Calculated properties

Palladium replacing titanium (PdTi) in TiC (space group Fm-3m, No. 225) (Δμi ≤ 0 and vacancy E_f ≥ 0 as the only bounds on the rich limits, no limits from other compounds) was studied in RPBE on r2SCAN geometries (remark: not checked against measurements), where its solution energy of Pd under Ti-rich conditions, relative to bulk Pd equals 3.61 eV and its solution energy of Pd under C-rich conditions, relative to bulk Pd equals 3.11 eV. Within RPBE on r2SCAN geometries, manganese replacing tantalum (MnTa) in Ta4N3 (space group I4/mmm, No. 139) (vacancy-ordered rock-salt structure, lowest-energy inequivalent site) (remark: not checked against measurements) is found to have a dissolution energy of Mn with elemental bulk Mn and Ta as reference states of 0.92 eV. Within PBEsol on r2SCAN geometries, interstitial Ir in amorphous Si4O5N2 (charge state +2, EF at midgap, averaged over the lowest-energy site of each cell) (remark: not checked against measurements; a learned potential made the glass) is found to have a solution energy with bulk iridium as the reference state of 6.04 eV and a solution energy relative to a free Ir atom of -2.34 eV. Interstitial P in MoSi2 (space group I4/mmm) (most stable site, P taken from P2 gas) was studied in PBEsol on rescaled r2SCAN geometries (remark: not checked against measurements), where its dissolution energy neglecting zero-point vibrations equals 4.25 eV and its ZPE-corrected solution energy (ZPE from r2SCAN) equals 4.30 eV. Within optB86b-vdW on r2SCAN geometries, V on Si's site in WSi2 (space group I4/mmm) (remark: not checked against measurements; may not be converged with the cell's size) is found to have a dissolution energy of V with elemental bulk V and Si as reference states of 1.79 eV. Within RPBE on r2SCAN geometries, gold replacing aluminum (AuAl) in OsAl (space group Pm-3m, No. 221) (Δμi ≤ 0 and vacancy E_f ≥ 0 as the only bounds on the rich limits, no limits from other compounds) (remark: not checked against measurements) is found to have a solution energy of Au under Os-rich conditions, relative to bulk Au of 2.14 eV and a solution energy of Au under Al-rich conditions, relative to bulk Au of 2.87 eV. The lithium interstitial (Li_i) in ZrB2 (space group P6/mmm, No. 191) was studied in r2SCAN (remark: not checked against measurements; may not be converged with the cell's size), where its E_sol(Li) vs. bulk Li equals 5.79 eV. Within RPBE on r2SCAN geometries, the molybdenum interstitial (Mo_i) in ZrSi2 (space group Cmcm, No. 63) (remark: not checked against measurements) is found to have an E_sol(Mo) vs. bulk Mo of 1.34 eV. Within optB86b-vdW on r2SCAN geometries, zinc replacing tungsten (ZnW) in W2C (space group P-31m, No. 162) (remark: not checked against measurements) is found to have a dissolution energy of Zn with elemental bulk Zn and W as reference states of 1.31 eV. Within PBEsol on rescaled r2SCAN geometries, the V_N–P complex in TaN (space group P-62m, No. 189) (P coordinated by 5 Ta and 2 N, vacancy formation energy included, P from PH3 releasing H2, removed N referenced to elemental N) (remark: not checked against measurements) is found to have a dissolution energy neglecting zero-point vibrations of 4.34 eV and a ZPE-corrected solution energy (ZPE from r2SCAN) of 4.20 eV. Within rev-vdW-DF2 on r2SCAN+rVV10 geometries, one H2O molecule in a-CaMgSi2O6 (site of lowest insertion energy in one supercell, nearest atom of the unperturbed glass 0.99 Å from its center, tightest contact H–O 1.41 Å) (remark: not checked against measurements; a learned potential made the glass; bonds of the glass change; for the intact gas, which may also react with the glass) is found to have a solution energy (relative to the free gas, negative if bound) of -1.19 eV. Within RPBE on r2SCAN geometries, chromium replacing scandium (CrSc) in ScAl (space group Pm-3m, No. 221) (remark: not checked against measurements) is found to have a dissolution energy of Cr with elemental bulk Cr and Sc as reference states of 1.22 eV.